Calculated properties

the (100) surface of non-polar orthorhombic (Pbcn) ZrO2 (with water at a chemical potential of -1.5 eV from a free molecule's energy at 0 K, lowest termination found) was studied in r2SCAN+rVV10 (remark: not checked against measurements; the Pbcn crystal isn't quite a minimum), where its water coverage equals 6.9 H2O per nm².
the (100) surface of antipolar orthorhombic (Pbca) HfO2 (long axis a, with water at a chemical potential of -1.0 eV from a free molecule's energy at 0 K, lowest termination found) was studied in r2SCAN+rVV10 (remark: not checked against measurements), where its water coverage equals 7.6 H2O per nm².